Rb5PSe4F2 (Amm2) by r²SCAN+rVV10 shifted to the HSE06 gap → calculated onset above band gap 0.40 eV, onset of direct absorption at 10 per μm 4.00 eV, direct absorption at 589 nm 0.00 per μm, efficiency of an ideal solar cell 0.5 μm thick by direct absorption 3.4 %
CuScSnTe2Se (Cmcm) by DFT (r2SCAN) → energy of formation -0.76 eV/atom
AcFeN5Th2 (I4/mcm) by DFT (r2SCAN) → energy of formation -1.34 eV/atom
BaPt6Ga12 (R-3m) by DFT (r2SCAN) → mean Bader charge (Ba) 1.26 e, mean Bader charge (Pt) -1.17 e, mean Bader charge (Ga) 0.48 e
Al2Ca2MnO13Si3 (P2_1/m) by r²SCAN+U → energy above hull 67 meV/atom, density 3.35 g/cm³
Pd3Cu3In2 (Pmmm) by DFT (r2SCAN) (remark: metallic, and in good metals electrons carry most of the heat) → bulk over shear modulus 2.87, longitudinal sound speed 4.57 km/s, transverse sound speed 2.23 km/s, mean sound speed 2.50 km/s, Debye temperature 303 K, minimum lattice thermal conductivity 0.83 W/(m K)
Na3S8UY3 (R-3m) by DFT (r2SCAN) → electrons per atom (filled shells, Y 4d) 1.7, electrons per atom (filled shells, U 6d) 2.4, electrons per atom (filled shells, U 5f) 2.9, band centre from the valence band top (filled shells, U 5f) -0.73 eV, electrons per atom (filled shells, S 3p) 4.8, band centre from the valence band top (filled shells, S 3p) -2.82 eV
CrEr2S4 (Pca2_1) by r²SCAN shifted to the HSE06 gap → refractive index at long wavelengths 2.79, electronic permittivity 7.78, refractive index at 589 nm 2.71, birefringence at long wavelengths 0.367, birefringence at 589 nm 1.484, onset of direct absorption at 1 per μm 1.49 eV